At the r2SCAN meta-GGA level, Mg4W13Ru12 [I-43m] (no spin) shows a ρ_calc of 13.75 g/cm^3, a cohesive energy (E_coh) of 6.28 eV per atom and a DOS(EF) of 0.84 per eV per atom.

According to the study of a defect (r2SCAN+rVV10, against HSE06's band edges, with one trapped carrier's self-interaction removed), V_Mg in Mg4N2S [Fd-3m, #227] has a defect formation energy (DFE) with EF at the center of the band gap, under defect-favoring growth conditions of 3.98 eV.

According to r2SCAN meta-GGA, KSr2La2BiCu3O10 [P-1, #2] has a ρ_calc of 6.25 g/cm^3, a ΔE vs. competing phases of 25 meV/atom and a cohesive energy (E_coh) of 5.04 eV per atom.

According to EOM-CCSD, Mg4Al6O13 (magnesium aluminum oxide) [I-43m, #217] has a mean F-center absorption energy (EOM-CCSD) of 5.69 eV, a lowest F-center absorption energy (EOM-CCSD) of 5.17 eV and a F-band splitting from EOM-CCSD of 0.89 eV.